{"compound": "HfZrO4", "space_group": "Pc", "system": "Fe on Hf's site, polar orthorhombic phase, Hf and Zr in alternate (001) planes, charge +2, spin 2, about C1 symmetry, nucleus: Zr with 7 O at 2.01 to 2.35 Å, 3.28 Å from the atom with the most spin", "method": "PBEsol on HSE06 geometries", "remark": "hardly checked against measurements for such a metal; a lower, rearranged state exists; the ground state is unsure; the isotropic part lacks core polarization", "axial ⁹¹Zr hyperfine coupling b (A∥ = a + 2b) [MHz]": -0.85}
{"compound": "baddeleyite (ZrO2)", "system": "oxygen–oxygen complex (O_i–O_i), charge +1, spin 1/2, about C1 symmetry, nucleus: Zr with 8 O at 2.10 to 2.28 Å, 2.22 Å from the atom with the most spin", "method": "DD-PBE0 on HSE06 geometries", "remark": "the isotropic part lacks core polarization", "axial ⁹¹Zr hyperfine coupling b (A∥ = a + 2b) [MHz]": -0.30}